First-principles data

Crystal, Symmetry, Theory, Remark, ΔE_mix vs. P-62m HfPtAl and P-62m ZrPtAl [meV per atom]
Hf2ZrPt3Al3, Amm2, HISS+SOC, doubtful: it includes the strain energy of another functional's geometry, 4.943